According to r²SCAN, LaIrB in P21/c has a magnetic moment per atom of 0.00 μ_B/atom.
At the r²SCAN level, BaTcO₃ in Pm3̄m shows a magnetic moment per atom of 0.00 μ_B/atom.
According to rev-vdW-DF2, Na₂PdTeS in Cm has a magnetic moment per atom of 0.00 μ_B/atom.
According to r²SCAN, Li₂Sc₂HfC₂O₂ in R3̄m has a magnetic moment per atom of 0.00 μ_B/atom.
At the r²SCAN+rVV10 level, BaAg₃Se₃ in Cmcm shows a magnetic moment per atom of 0.00 μ_B/atom.
At the r²SCAN+U level, Tl₅V₃O₁₂ in C2/c shows a magnetic moment per atom of 0.00 μ_B/atom.
At the r²SCAN level, Sc₄CON₂ in P4/mmm shows a magnetic moment per atom of 0.00 μ_B/atom.
At the r²SCAN+rVV10 level, Ac₃O₄ in I4̄3d shows a magnetic moment per atom of 0.12 μ_B/atom.
According to GGA-PBEsol, DyPdAgZn in F4̄3m (remark: 4f moments left out) has a magnetic moment per atom of 0.00 μ_B/atom.
At the r²SCAN level, 3R-LaCuO₂ shows a magnetic moment per atom of 0.00 μ_B/atom.
According to r²SCAN, In₂Se₃ (indium(III) selenide) in R3m has a magnetic moment per atom of 0.00 μ_B/atom.
According to r²SCAN+rVV10, Cu9Sc5Se12 in P2 has a magnetic moment per atom of 0.00 μ_B/atom.
According to r²SCAN+rVV10, Mg2CdAs2 in P-3m1 has a magnetic moment per atom of 0.00 μ_B/atom.
At the r²SCAN level, TiTa in P4/nmm shows a magnetic moment per atom of 0.00 μ_B/atom.
At the r²SCAN level, CdGa₂SiP₄ in I4̄2m shows a magnetic moment per atom of 0.00 μ_B/atom.
At the HSE06+D3 level, BaCd₂As₂ in Pnma shows a magnetic moment per atom of 0.00 μ_B/atom.